First-principles data

compound	space group	case	method	remark	formation enthalpy [eV]
BaCdPF	P4/nmm	neutral vacancy on the Cd sublattice (VCd), 32-atom host supercell, chemical potentials taken from the elemental phases	DFT-PBEsol	doubtful	1.94
Ni4CuAl5	P4/m	neutral vacancy on the Ni sublattice (VNi), 30-atom host supercell, chemical potentials taken from the elemental phases	DFT-PBEsol	-	1.15
ζ-Nb4C3	-	neutral vacancy on the Nb sublattice (VNb) (3-fold site), Nb-rich environment, 28 atoms per supercell	PET-OMat-S (machine-learned potential)	-	3.40
W4S5Se3	P3m1	neutral Se on the W site (SeW) (site 3 of 4), 36-atom host supercell, chemical potentials taken from the elemental phases	optB88-vdW	doubtful: it includes the strain energy of another functional's geometry	5.44
4H-GaSe	-	neutral vacancy on the Ga sublattice (VGa) (site 3 of 4), Ga-rich environment, 48 atoms per supercell	PBE+D3	doubtful: it includes the strain energy of another functional's geometry	2.59
TaSiC2	P6_3mc	neutral vacancy on the C sublattice (VC) (next to 1 Si and 3 Ta), 32-atom host supercell, chemical potentials taken from the elemental phases	PET-OMat-S (machine-learned potential)	-	0.75
B2AlAsSb2	P3m1	neutral Sb-on-As antisite, 24-atom cell, from the pure elements	PET-OMat-S (machine-learned potential)	-	1.39
Mn6FeCu	Pm-3	neutral Fe on the Cu site (FeCu), 32-atom host supercell, chemical potentials taken from the elemental phases	SevenNet-l3i5 (machine-learned potential)	-	-0.88
AlScInN3	P3m1	neutral H interstitial (H_i), 24-atom host supercell, chemical potentials taken from the elemental phases	AM05	doubtful: it includes the strain energy of another functional's geometry	1.91
BeTiNi2	P4/mmm	neutral Ni on the Ti site (NiTi), 32-atom host supercell, chemical potentials taken from the elemental phases	PET-OMat-S (machine-learned potential)	-	-0.18
TaW3Si8	Pmmm	neutral vacancy on the Si sublattice (VSi) (next to 5 Si, 1 Ta and 4 W), 24-atom host supercell, chemical potentials taken from the elemental phases	PET-MAD-S 1.6 (machine-learned potential)	-	2.16
GaAl2InO6	R3	neutral Ga on the Al site (GaAl) (site 2 of 2), 40-atom host supercell, chemical potentials taken from the elemental phases	r²SCAN+D4	doubtful: it includes the strain energy of another functional's geometry	3.01
SrAl2B2O7	R32	neutral vacancy on the Al sublattice (VAl), 36-atom host supercell, chemical potentials taken from the elemental phases	DFT-PBEsol	-	12.90
NbWMo2S8	P1	neutral H interstitial (H_i), 24-atom host supercell, chemical potentials taken from the elemental phases	PBE+D3(BJ)	-	-0.23
SnSi3Ge4	P3m1	neutral vacancy on the Ge sublattice (VGe) (next to 1 Ge and 3 Sn), 32-atom host supercell, chemical potentials taken from the elemental phases	PET-MAD-S 1.6 (machine-learned potential)	-	1.02
TiNbAl6	C2/m	neutral H interstitial (H_i), 24-atom host supercell, chemical potentials taken from the elemental phases	DFT-PBE	doubtful: it includes the strain energy of another functional's geometry	0.42
AlSb	F-43m	neutral Al interstitial, 54-atom cell, Sb-rich	DFT-PBEsol	-	2.25
InGa3P2As2	Pmm2	neutral vacancy on the P sublattice (VP) (next to 2 Ga and 2 In), biaxially strained by +1% in the (001) plane (tetragonal {001}), cell of 32 atoms, relative to the elemental phases	DFT-PBE	doubtful: it includes the strain energy of another functional's geometry	2.41
In3GaAsSb3	Pmm2	neutral In on the Sb site (InSb) (site 2 of 3), 32-atom host supercell, chemical potentials taken from the elemental phases	DFT-PBE	doubtful: it includes the strain energy of another functional's geometry	1.22
calcite-type InBO3	R-3c	neutral vacancy on the O sublattice (VO), 40-atom host supercell, chemical potentials taken from the elemental phases	DFT-PBE	-	5.29
LaMn2Ge2	I4/mmm	neutral vacancy on the Ge sublattice (VGe), 25-atom host supercell, chemical potentials taken from the elemental phases	SCAN	doubtful: it includes the strain energy of another functional's geometry	2.23
GaB2N2As	Cm	neutral vacancy on the B sublattice (VB) (2-fold site), 36-atom host supercell, chemical potentials taken from the elemental phases	DFT-PBE	doubtful: it includes the strain energy of another functional's geometry	0.54
SnPt3S2Se6	P3m1	neutral Pt vacancy (site 1 of 3), 36-atom cell, from the pure elements	PBE+D3(BJ)	doubtful: it relaxed to a cell whose proportions differ from the given one's by over 8%	3.38
AlN	F-43m	neutral N vacancy, 32-atom cell, N-rich	SevenNet-0 (machine-learned potential)	-	5.72